Computed values

Compound; Space group; System; Theory; Remark; Defect formation energy [eV]
V4InAlC2; P-6m2, #187; neutral In antisite on the Al site (In_Al), 32-atom supercell, referenced to the pure elements; MACE-MPA-0 (machine-learned potential); -; 0.79
Zr2PtNi3Si4; P-4m2, #115; neutral Zr antisite on the Si site (Zr_Si) (site 2 of 3), 40-atom supercell, referenced to the pure elements; HSE06 hybrid DFT; doubtful: it includes the strain energy of another functional's geometry; 2.28
Ba2Pt3; C2/c; neutral Pt vacancy (site 1 of 2), 30-atom cell, Ba-rich; DFT (PBEsol); -; 0.47
Mo5S6Se4; Cm, #8; neutral S antisite on the Mo site (S_Mo) (next to 5 S and 1 Se), 30-atom supercell, referenced to the pure elements; HSE06+D3(BJ); doubtful: it includes the strain energy of another functional's geometry; 6.27
Y8Sb3PTe4; R-3m; neutral Y vacancy (next to 3 Sb and 3 Te), 32-atom cell, from the pure elements; DFT (PBEsol); -; 2.14
MgMn2Pd5; I4/mmm, #139; neutral vacancy on the Mg sublattice (V_Mg), 32-atom supercell, referenced to the pure elements; DFT (PBEsol); -; 3.21
Ba2ZnO2Cl2; C2/m, #12; neutral vacancy on the Ba sublattice (V_Ba), 28-atom supercell, referenced to the pure elements; r2SCAN+rVV10; -; 9.75
KCu2TaSe4; Pm; neutral Ta-on-Cu antisite (site 2 of 2), 32-atom cell, from the pure elements; r2SCAN+SOC; doubtful: it includes the strain energy of another functional's geometry; 1.38
FePd9Ag2; P4/mmm, #123; neutral H interstitial defect (H_i), 24-atom supercell, referenced to the pure elements; r2SCAN meta-GGA; doubtful: it includes the strain energy of another functional's geometry; -0.09
Fe6Al2B; P-62m, #189; neutral Al antisite on the Fe site (Al_Fe) (13-fold site), 27-atom supercell, referenced to the pure elements; r2SCAN+rVV10; -; 0.32
In3Al5PAs7; Pm; neutral Al-on-As antisite (site 7 of 7), 32-atom cell, from the pure elements; DFT (PBEsol); doubtful; 3.06
KGeCl3; P-1, #2; neutral Ge self-interstitial (Ge_i), 30-atom supercell, referenced to the pure elements; PET-OMat-S+D3(BJ) (machine-learned potential); -; 2.01
Y3Sc2InN6; P2/m; neutral Sc-on-Y antisite (site 2 of 2), 24-atom cell, from the pure elements; DFT (PBEsol); -; -0.44
MgZn5SSe5; Pm, #6; neutral vacancy on the Zn sublattice (V_Zn) (site 1 of 5), 24-atom supercell, referenced to the pure elements; PET-OMat-S+D3(BJ) (machine-learned potential); -; 3.27
Ca2LaCu4Si4; Immm, #71; neutral Cu antisite on the Si site (Cu_Si) (3-fold site), 33-atom supercell, referenced to the pure elements; r2SCAN+SOC; doubtful: it includes the strain energy of another functional's geometry; 1.37
MgAgCl3; R-3; neutral Ag vacancy, 40-atom cell, from the pure elements; r2SCAN meta-GGA; -; 1.19
Zr6CoSn2; P-62m; neutral Sn vacancy, 27-atom cell, from the pure elements; HSE06 hybrid DFT; doubtful: it includes the strain energy of another functional's geometry; 3.59
defect chalcopyrite HgAl2S4; -; neutral vacancy on the Al sublattice (V_Al) (site 1 of 2), 35-atom supercell, referenced to the pure elements; r2SCAN meta-GGA; -; 7.21
Ga6Al2N3As5; P1, #1; neutral As self-interstitial (As_i), 32-atom supercell, referenced to the pure elements; DFT (PBEsol); -; 2.47
AuAg14Zn; Amm2, #38; neutral vacancy on the Ag sublattice (V_Ag) (site 3 of 7), 32-atom supercell, referenced to the pure elements; MACE-MPA-0 (machine-learned potential); -; 0.73
In3GaAs4; R3m; neutral F interstitial, 48-atom cell, from the pure elements; SOGGA; doubtful: it includes the strain energy of another functional's geometry; -2.31
Hg2Zn3Se5; Cm, #8; neutral vacancy on the Se sublattice (V_Se) (site 2 of 5), 30-atom supercell, referenced to the pure elements; HSE06 hybrid DFT; -; 1.76
inverse perovskite Ca3TlN; -; neutral Ca self-interstitial (Ca_i), 40-atom supercell, referenced to the pure elements; PET-OMat-S (machine-learned potential); -; 2.37
La4HfZrO10; Amm2; neutral Hf interstitial, 48-atom cell, from the pure elements; r2SCAN+D3(BJ); -; 1.95